Calculated properties

We ran PBE on LaRh2Tl in P6_3/mmc and found that its ΔE_f is -0.37 eV per atom.